First-principles data

## trigonal CMoNNb (P3m1, No. 156)
GGA-PBEsol results
(ρλ)_avg over directions: 20.76 10⁻¹⁶ Ω m²
product of resistivity and electron mean free path in the ab plane: 20.33 10⁻¹⁶ Ω m²
ρ0λ along c: 21.69 10⁻¹⁶ Ω m²
Poisson's ratio (Voigt–Reuss–Hill average): 0.244
vL (polycrystal): 8.545 km/s
shear sound speed (polycrystalline): 4.971 km/s

## MoSi2-type AlAu2
GGA-PBEsol results
(ρλ)_avg over directions: 11.16 10⁻¹⁶ Ω m²
product of resistivity and electron mean free path in the ab plane: 10.02 10⁻¹⁶ Ω m²
ρ0λ along c: 14.46 10⁻¹⁶ Ω m²
Poisson's ratio (Voigt–Reuss–Hill average): 0.408

## trigonal TiW2 (P-3m1, No. 164)
r²SCAN results
(ρλ)_avg over directions: 7.203 10⁻¹⁶ Ω m²
product of resistivity and electron mean free path in the ab plane: 7.014 10⁻¹⁶ Ω m²
ρ0λ along c: 7.614 10⁻¹⁶ Ω m²
Poisson's ratio (Voigt–Reuss–Hill average): 0.337
vL (polycrystal): 4.963 km/s
shear sound speed (polycrystalline): 2.463 km/s

## trigonal IrPt2Rh (P3m1, No. 156)
r²SCAN results
(ρλ)_avg over directions: 5.128 10⁻¹⁶ Ω m²
product of resistivity and electron mean free path in the ab plane: 4.461 10⁻¹⁶ Ω m²
ρ0λ along c: 7.318 10⁻¹⁶ Ω m²
Poisson's ratio (Voigt–Reuss–Hill average): 0.351
vL (polycrystal): 4.657 km/s
shear sound speed (polycrystalline): 2.233 km/s